DFT results

the reaction SiH3Cl* → SiH2Cl* + H* on Co/Si-terminated CoSi(100) precovered with 1.3 iPr-amd per nm², 1.56 nm² cell, iPr-amd: N,N'-diisopropylacetamidinate; RPBE//rev-vdW-DF2; reverse reaction barrier with respect to separately adsorbed products 0.66 eV; transition-state energy referenced to the vapor-phase reactant -0.07 eV